formula, symmetry, system, method, result
KAu3Sn3, Pmmn, r2SCAN-optimized geometry with lattice parameters a < b < c, LAK, "resistivity–mean free path product for transport along a, constant-λ approximation 17.5 ×10⁻¹⁶ Ω m²; (ρ₀λ)_b, constant mean free path 26.9 ×10⁻¹⁶ Ω m²; product of bulk resistivity and electron mean free path for current along c, with constant mean free path 19.6 ×10⁻¹⁶ Ω m²; ρλ (constant λ, from direction-averaged σ) 20.6 ×10⁻¹⁶ Ω m²"
CaZn2Al2, I4/mmm, r²SCAN geometry, r²SCAN, "resistivity–mean free path product for transport along a, constant-λ approximation 11.3 ×10⁻¹⁶ Ω m²; product of bulk resistivity and electron mean free path for current along c, with constant mean free path 12.6 ×10⁻¹⁶ Ω m²; ρλ (constant λ, from direction-averaged σ) 11.7 ×10⁻¹⁶ Ω m²"
Li2PdGa, F-43m, r²SCAN geometry, LAK, "ρ₀ × λ, isotropic constant electron mean free path 8.18 ×10⁻¹⁶ Ω m²"
CaIr2Ge2, I4/mmm, r²SCAN geometry, PBEsol, "resistivity–mean free path product for transport along a, constant-λ approximation 22.9 ×10⁻¹⁶ Ω m²; product of bulk resistivity and electron mean free path for current along c, with constant mean free path 13.9 ×10⁻¹⁶ Ω m²; ρλ (constant λ, from direction-averaged σ) 18.9 ×10⁻¹⁶ Ω m²"
C49-titanium disilicide, -, "r²SCAN geometry, a < c < b setting", r²SCAN, "resistivity–mean free path product for transport along a, constant-λ approximation 18.8 ×10⁻¹⁶ Ω m²; (ρ₀λ)_b, constant mean free path 42.2 ×10⁻¹⁶ Ω m²; product of bulk resistivity and electron mean free path for current along c, with constant mean free path 18.1 ×10⁻¹⁶ Ω m²; ρλ (constant λ, from direction-averaged σ) 22.7 ×10⁻¹⁶ Ω m²"
CrB-type YGe, -, "at the r2SCAN equilibrium geometry, lattice constants ordered c < a < b", r2SCAN + spin-orbit coupling, "resistivity–mean free path product for transport along a, constant-λ approximation 70.9 ×10⁻¹⁶ Ω m²; (ρ₀λ)_b, constant mean free path 34.3 ×10⁻¹⁶ Ω m²; product of bulk resistivity and electron mean free path for current along c, with constant mean free path 8.37 ×10⁻¹⁶ Ω m²; ρλ (constant λ, from direction-averaged σ) 18.4 ×10⁻¹⁶ Ω m²"
YZn5, P6/mmm, r2SCAN structure, r²SCAN, "resistivity–mean free path product for transport along a, constant-λ approximation 14.5 ×10⁻¹⁶ Ω m²; product of bulk resistivity and electron mean free path for current along c, with constant mean free path 13.0 ×10⁻¹⁶ Ω m²; ρλ (constant λ, from direction-averaged σ) 14.0 ×10⁻¹⁶ Ω m²"
YWC2, Pnma, "after r2SCAN structural relaxation, unit cell with b < a < c", PBEsol, "resistivity–mean free path product for transport along a, constant-λ approximation 33.1 ×10⁻¹⁶ Ω m²; (ρ₀λ)_b, constant mean free path 17.3 ×10⁻¹⁶ Ω m²; product of bulk resistivity and electron mean free path for current along c, with constant mean free path 19.1 ×10⁻¹⁶ Ω m²; ρλ (constant λ, from direction-averaged σ) 21.4 ×10⁻¹⁶ Ω m²"